Simulation summary

Compound, Space group, System, Functional, Remark, Result
TiF(H2O)5²⁺ (aq), -, "octahedrally coordinated, doublet spin state", ωB97M-V/SMD//B3LYP-D4 with no outer waters, -, titanium–fluorine Wiberg bond order (WBO) 0.81; lowest Wiberg index between titanium and an aqua ligand 0.30; maximum Ti–OH₂ Wiberg bond index 0.38
(2×1) Si(001) with H termination everywhere else, -, "band of the antisymmetric deformation of SiH3 bonded to Ge (2 modes per cell) at the reacting site after the step SiH3Cl(g) → SiH3* + Cl* (at neighbouring atoms of two dimers in one row (bare Ge and bare Ge)), 2.4 nm² supercell", r2SCAN+rVV10, the product may have lower forms, harmonic freq. (intensity-weighted avg.) 935 cm-1; ω_harm (D in place of H) 670 cm-1
low-density amorphous structure of InGaZnO4 at 5.24 grams per cubic centimetre, -, "O atom (bonded to 2 In and 2 Zn at 1.90 to 2.17 Å), pristine, quenched model 6", LAK on r2SCAN geometries, such values missed their lab check; a learned potential made the glass, electric quadrupole coupling constant C_Q of the O-17 nucleus 1.97 MHz
an adlayer of NH on Al/Ni-terminated NiAl(110), -, 0.94 nm² cell, rev-vdW-DF2, not checked against measurements; the surface itself rearranges; at best metastable in rev-vdW-DF2, "average formation energy per adsorbate at a coverage of 13.8 nm⁻², relative to gas-phase NH3 and H2 0.08 eV"
clean (110) surface of RuAl, -, "surface Ru atom (bonded to 6 Al and 4 Ru, and to C of the adsorbate; 0.1 Å above the adsorbate-free surface's top heavy atom; one of 2 alike) beside reacted CF2 (split into CF (on Ru) and F (on Al)), surface concentration Γ = 1.00 nm⁻²", PBEsol ΔSCF on r2SCAN+rVV10 geometries, "its lab check passed, but had no case like this; its calibration, in a metal, may not carry over; other products may be lower", "Ru 3d5/2 core-level binding energy (CLBE, Fermi-level reference, aligned to one measured peak) 279.09 eV"
gaseous Fe(CO)2(NO), -, name: dicarbonyl(nitrosyl)iron, ωB97X-D3(BJ), -, r(Fe-C) (center to ligand) 1.897 Å; Fe–N interatomic distance 1.722 Å; ∠C–Fe–C 114 degrees; C–Fe–N angle 123 degrees
single Nb atom on freestanding pristine monolayer 1T-PtSe2, -, at the highest point of the minimum-energy path through the sheet, r2SCAN+rVV10, -, sheet deformation energy 5.38 eV
surface-bound SiH3 on the (110) facet of tungsten, -, 1.14 nm² surface supercell, rev-vdW-DF2, lies above a mixture of thinner and denser layers in rev-vdW-DF2, "average formation energy per adsorbate at a coverage of 1.8 nm⁻², relative to gas-phase SiH4 and H2 -2.41 eV; average formation energy per adsorbate at a coverage of 2.6 nm⁻², relative to gas-phase SiH4 and H2 -2.40 eV"
H_i in the interfacial region of Si3N4 on Si(001), -, "0.5 Å deep in the Si from interface 1, bonds to 1 N at charge +1 vs. 2 Si at charge -1", hybrid DFT (HSE06), "one site in one model; one charge is only metastable; the H stays a proton, with its electrons on the stack's own atoms; this method missed its lab check", "thermodynamic charge-state transition energy (+1/0) from the top of the silicon valence band 1.67 eV; trap depth below the Si conduction band, +1/0 transition -0.54 eV; Fermi level above the amorphous Si3N4 VBM at which charge states +1 and 0 have equal formation energy 3.18 eV; depth of the (+1/0) defect level below the conduction band edge of amorphous Si3N4 1.26 eV"
"(2×2) phase of oxygen on Ru(0001) (0.25 monolayer, threefold hcp sites) after fluorine adsorption to a coverage of 15.9 atoms nm⁻²", -, surface unit cell of 1.01 nm², r2SCAN+rVV10, "a rebuilt layer, which a real surface needn't reach; this method missed its lab check on level shifts", electron work function 7.58 eV; Δφ vs. the unmodified surface 2.29 eV
HF-mediated Ga–N bond scission in aqueous [Ga(OH)3–NH2]⁻ (cluster model for GaN in alkaline media), -, "3 additional explicit water molecules, 1 M etchant, pathway in which the metal first binds the incoming group", r2SCAN-D4/SMD//B3LYP-D4, "this method missed its lab check; the metal has fewer neighbors than in many solids, so may react far more easily than its film; the metal may hold too few waters; ωB97M-V's barriers on metals are below measured ones", maximum Gibbs energy rise from the reactants or any minimum to a later transition state at 25 °C 22.2 kJ mol⁻¹; log10 of the per-bond transition state theory rate in s⁻¹ at 25 °C in 1 M etchant 8.9
dissociation of adsorbed Si3H8 into adsorbed SiH3SiH2 and SiH3 on the Si-terminated Mo3Si(110) surface, -, -, harmonic transition-state theory on r2SCAN+rVV10//rev-vdW-DF2, the same calculation in rev-vdW-DF2 missed its lab check on barriers; an earlier saddle may be higher; it probably has a faster way to split, decadic logarithm of the forward rate coefficient in s⁻¹ at 200 °C 7.7; decadic logarithm of the forward rate coefficient in s⁻¹ at 300 °C 8.6; decadic logarithm of the forward rate coefficient in s⁻¹ at 400 °C 9.3; log10 of the reactive uptake coefficient per gas-surface collision at T = 300 °C 0.0
wurtzite GaN, P63mc, "Li on Ga's site next to a vacancy of N, in its lowest form at each charge", DD-r2SCAN, not checked against measurements, "min eig(Pij), elastic dipole tensor, q = +1, EF − E_VBM = 0 (positive for expansion) 7.7 eV; median eigenvalue of Pij for q = +1 and EF = Ev (positive = lattice expansion) 11.3 eV; largest elastic dipole eigenvalue at charge +1, Fermi energy at the valence-band maximum (positive if the lattice expands) 12.7 eV"
gaseous PhNHMe, -, name: N-methylaniline, ωB97X-D3(BJ), -, ZPVE 3.997 eV
(111)-oriented SrTiO3/SrZrO3 perovskite superlattice, -, "2 and 2 cation planes in turn, stress-free, space group Pc, pseudocubic axes a ≤ b ≤ c, single domain at 0 K and fixed strain", DFT-LDA, the same calculation in r2SCAN+rVV10 missed its lab check; omits the quantum motion that keeps real SrTiO3 non-polar, "cross-plane relative permittivity εr between applied fields of ±1 MV/cm 70.7; polarization induced by 1 MV/cm (normal to the layers, in the stiffer sense) 6.00 μC/cm²; energy density stored at 1 MV/cm (normal to the layers, in the stiffer sense) 2.96 J/cm³; polarization induced by 1 MV/cm (normal to the layers, in the softer sense) 6.35 μC/cm²; energy density stored at 1 MV/cm (normal to the layers, in the softer sense) 3.19 J/cm³"
non-crystalline SiO2 with 4.1 surface OH groups per square nanometer, -, "reaction O-H* + Ru(EtCp)(dmpd) → O-Ru(EtCp)* + Hdmpd (Ru(EtCp)(dmpd) = (2,4-dimethylpentadienyl)(ethylcyclopentadienyl)ruthenium) at a full inhibitor layer of (dimethylamino)trimethylsilane (bound by SiMe3(NMe2) + H* → SiC3H9* + C2H7N; 2.8 per nm²), less one molecule per cell,, 1.45 nm² surface unit cell, gas-phase pressure of 10 Pa", transition-state theory on ωB97M-V//r2SCAN+rVV10, not checked against measurements; one patch of a glass that a learned potential made; the slab has a lower form; with estimated vibrations, Arrhenius activation energy for desorption of the gaseous product at 250 °C 1.15 eV; log10 k_des (k_des in s⁻¹) for the gaseous product at 250 °C 8.6